At the DFT-r2SCAN level, Ni2Si2Ta [I4/mmm] shows an elastic tensor component C33 of 341.9 GPa, an elastic tensor component C44 of 93.06 GPa, a ν_H of 0.322, a v_L (polycrystal) of 6.021 km/s, an aggregate shear-wave velocity V_S of 3.085 km/s and a θ_D from elastic constants of 441.5 K.
According to HISS, HfRuSi2Ti [I-4m2] has an elastic tensor component C33 of 347.8 GPa, an elastic tensor component C44 of 81.96 GPa, a ν_H of 0.325, a v_L (polycrystal) of 6.024 km/s, an aggregate shear-wave velocity V_S of 3.065 km/s and a θ_D from elastic constants of 410.3 K.
According to DFT-PBEsol, GeTa2Ti3 [R-3m] has an elastic tensor component C33 of 295.1 GPa, an elastic tensor component C44 of 80.79 GPa, a direction-averaged Drude plasma frequency of 2.987 eV, a basal-plane Drude plasma energy ħω_p of 2.998 eV, a ħω_p,c of 2.963 eV and a ρ × λ (directional average) of 13.97 10⁻¹⁶ Ω m².
At the DFT-r2SCAN level, AgGeInTe4 [I-4] shows an elastic tensor component C33 of 35.39 GPa, an elastic tensor component C44 of 19.30 GPa, a highest Γ-point phonon frequency of the simulation cell of 224.8 cm-1, a ν_H of 0.289, a v_L (polycrystal) of 2.746 km/s and an aggregate shear-wave velocity V_S of 1.496 km/s.
According to DFT-HSE06, NiRh2Ti3 [P4/mmm] has an elastic tensor component C33 of 292.4 GPa, an elastic tensor component C44 of 49.12 GPa, a ν_H of 0.386, a v_L (polycrystal) of 5.728 km/s, an aggregate shear-wave velocity V_S of 2.471 km/s and a θ_D from elastic constants of 343.5 K.
According to DFT-HSE06, InLaSi2 [P-3m1] has an elastic tensor component C33 of 103.8 GPa, an elastic tensor component C44 of 38.03 GPa, a ν_H of 0.276, a v_L (polycrystal) of 4.659 km/s, an aggregate shear-wave velocity V_S of 2.591 km/s and a θ_D from elastic constants of 299.6 K.
At the DFT-PBEsol level, GaRhSr [P4/nmm] shows an elastic tensor component C33 of 40.87 GPa, an elastic tensor component C44 of 23.48 GPa, a direction-averaged Drude plasma frequency of 1.825 eV, a basal-plane Drude plasma energy ħω_p of 1.767 eV, a ħω_p,c of 1.937 eV and a ρ × λ (directional average) of 49.08 10⁻¹⁶ Ω m².
At the DFT (LDA) level, CaCdSi [P6_3/mmc] shows an elastic tensor component C33 of 43.39 GPa, an elastic tensor component C44 of 40.94 GPa, a ν_H of 0.230, a v_L (polycrystal) of 4.678 km/s, an aggregate shear-wave velocity V_S of 2.772 km/s and a θ_D from elastic constants of 326.9 K.
At the DFT-PBEsol level, BaNb2O8Ti [P-3m1] shows an elastic tensor component C33 of 97.50 GPa, an elastic tensor component C44 of 21.29 GPa, a ν_H of 0.331, a v_L (polycrystal) of 5.074 km/s, an aggregate shear-wave velocity V_S of 2.550 km/s and a θ_D from elastic constants of 333.0 K.
According to DFT-PBEsol, TiNbAgAl5 [P4/mmm] has an elastic tensor component C33 of 196.5 GPa, an elastic tensor component C44 of 61.88 GPa, a ν_H of 0.272, a v_L (polycrystal) of 6.464 km/s, an aggregate shear-wave velocity V_S of 3.618 km/s and a θ_D from elastic constants of 475.2 K.
According to r²SCAN+D3(BJ), ClFISc [R3m] has an elastic tensor component C33 of 30.54 GPa, an elastic tensor component C44 of 6.93 GPa and a ν_H of 0.316.
According to DFT-PBEsol, Hf4SiP [I422] has an elastic tensor component C33 of 284.1 GPa, an elastic tensor component C44 of 130.3 GPa, a direction-averaged Drude plasma frequency of 3.655 eV, a basal-plane Drude plasma energy ħω_p of 2.208 eV, a ħω_p,c of 5.507 eV and a ρ × λ (directional average) of 20.81 10⁻¹⁶ Ω m².